Computed values

| Formula | Symmetry | System | Functional | Remark | Result |
|---|---|---|---|---|---|
| TiCu2 | P6/mmm | - | HSE06 | - | density of states within about 0.2 eV of the Fermi energy 0.546 states/eV per atom; average Fermi velocity 5.316 10⁵ m/s |
| Rh2Pd | I4/mmm | - | r²SCAN | - | density of states within about 0.2 eV of the Fermi energy 1.726 states/eV per atom; average Fermi velocity 3.407 10⁵ m/s |
| MgLaCu2(10-10) surface | P6_3/mmc | 7.9 Å thick film | HSE06 | doubtful | density of states within about 0.2 eV of the Fermi energy 0.584 states/eV per atom |
| Co5GaAl4 | P4/mmm | - | LDA | - | density of states within about 0.2 eV of the Fermi energy 0.523 states/eV per atom |
| PdNi5 | P-6m2 | - | vdW-DF-C09 | - | density of states within about 0.2 eV of the Fermi energy 2.033 states/eV per atom; spin polarization around the Fermi energy -81.55 %; highest spin moment of any atom 0.686 μ_B |
| Ca5Pd4Ag(1 0 1) surface | P4/mmm | 10.3 Å thick film | HISS | - | density of states within about 0.2 eV of the Fermi energy 0.409 states/eV per atom |
| BaRh2GaAs | I4mm | - | r²SCAN | - | density of states within about 0.2 eV of the Fermi energy 0.265 states/eV per atom |
| Sr2RhGa6(10-10) surface | P-3m1 | 20.8 Å thick film | WC | - | density of states within about 0.2 eV of the Fermi energy 0.413 states/eV per atom |
| ScCrO4(1 1 0) surface | I4_1/amd | 9.5 Å thick film | PBEsol | - | density of states within about 0.2 eV of the Fermi energy 0.557 states/eV per atom; spin polarization around the Fermi energy 97.70 %; highest spin moment of any atom 1.048 μ_B |
| Nb4ZnSnC2(11-20) surface | P-6m2 | 4.8 Å thick film | r²SCAN | - | density of states within about 0.2 eV of the Fermi energy 0.476 states/eV per atom |
| Sc5Ag4Zn | P4/mmm | - | r2SCAN+D3(BJ)-ATM | - | density of states within about 0.2 eV of the Fermi energy 0.704 states/eV per atom |
| Pd2CuAl3 | P-3m1 | - | PBEsol | - | density of states within about 0.2 eV of the Fermi energy 0.212 states/eV per atom |
| MgSc2Mn | P4/mmm | (110) surface, 6.7 Å film | PBEsol | - | density of states within about 0.2 eV of the Fermi energy 1.187 states/eV per atom; spin polarization around the Fermi energy -34.02 %; highest spin moment of any atom 2.593 μ_B |
| LaSb | - | thin film exposing the (110) face, thickness t ≈ 15 Å | PBEsol | doubtful | density of states within about 0.2 eV of the Fermi energy 0.472 states/eV per atom |
| Ag8Cu | - | thin film exposing the (001) face, slab thickness ca. 11 Å, Miller indices {311} referred to the underlying cubic lattice | PBEsol | - | density of states within about 0.2 eV of the Fermi energy 0.295 states/eV per atom |
| TaPt(0 0 1) surface | Pmma | 5.0 Å thick film | HSE06 | - | density of states within about 0.2 eV of the Fermi energy 0.655 states/eV per atom |
| MnPtAl | P63/mmc | - | r²SCAN | - | density of states within about 0.2 eV of the Fermi energy 0.323 states/eV per atom; spin polarization around the Fermi energy -4.53 %; highest spin moment of any atom 3.855 μ_B |
| Ca2ZnGa6(1 1 0) surface | C2/m | 10.1 Å thick film | r²SCAN | - | density of states within about 0.2 eV of the Fermi energy 0.340 states/eV per atom |
| Pt3Te2 | R32 | - | r2SCAN+SOC | - | density of states within about 0.2 eV of the Fermi energy 0.303 states/eV per atom |
| Hf3ZrC2N2(11-20) surface | R3m | 8.1 Å thick film | HLE17 | - | density of states within about 0.2 eV of the Fermi energy 0.303 states/eV per atom |
| Ta4Co5(1 0 0) surface | I4/mmm | 8.0 Å thick film | PBEsol | - | density of states within about 0.2 eV of the Fermi energy 1.006 states/eV per atom |
| Ni5Ge | C2/m | (100) surface, 3.7 Å film | r²SCAN | - | density of states within about 0.2 eV of the Fermi energy 0.881 states/eV per atom; spin polarization around the Fermi energy -67.50 %; highest spin moment of any atom 0.615 μ_B |
| Ti2As(0 0 1) surface | I4/mmm | 21.1 Å thick film | BEEF-vdW | - | density of states within about 0.2 eV of the Fermi energy 0.940 states/eV per atom |
| HfTaW2Si2(1 1 0) surface | Fmm2 | 4.4 Å thick film | HISS | - | density of states within about 0.2 eV of the Fermi energy 0.450 states/eV per atom |